crystal; system; method; remark; transition level above valence band of Si0.25Ge0.75 (+1/-1) [eV]
interstitial H near the interface of SiO2 on relaxed Si0.25Ge0.75(001); 8.6 Å into the Si0.25Ge0.75 from interface 1, bonded to 1 Ge + 1 Si at charge +1, bonded to 1 Si at charge -1; HISS; "one site in one model; the same calculation in HSE06 missed its lab check"; 0.57